DFT-HSE06 gives cubic Hf₈CN in Fm-3m (same cell size and shape as Ti₈CN) a frequency of the lowest Γ-point optical mode (negative values denote imaginary frequencies) of 36.18 cm^-1.
DFT-r2SCAN predicts that orthorhombic SrCaMgPAs in Cmc2₁ (under an applied pressure of 1.5 GPa) has a frequency of the lowest Γ-point optical mode (negative values denote imaginary frequencies) of 83.76 cm^-1.